Calculated properties

Q: What does DFT-r2SCAN give for ThCo₂Ge₂ (I4/mmm, tetragonal)?
A: The largest atomic moment is 0.99 μB, the magnetisation is 0.25 T, the size of the spin polarisation at Fermi level is 7 % and the lead of parallel spins over the best other order is 8 meV per magnetic atom.

Q: What does the study of a defect in HSE06 (with r²SCAN's lattice and size correction) give for a titanium dopant on a hafnium site in monoclinic HfO₂?
A: The defect's donor level by HSE06, below the conduction-band bottom is 5.08 eV, the defect's acceptor level by HSE06, above the valence-band top is 3.60 eV and the defect's deepest level by HSE06, from the nearer band edge is 2.12 eV.

Q: What does r²SCAN+rVV10 give for Bi2MgTiO6 (Pc)?
A: The hole self-trapping energy is 0.27 eV and the depth of the self-trapped hole's level is 0.95 eV.

Task: estimate the DFT-HSE06 result for ordered ZnTe₀.₅S₀.₅ (P3m1, trigonal).
Answer: computed band gap 1.24 eV
As measured, ZnTe0.5S0.5 (alloy) has a band gap of 2.36 eV.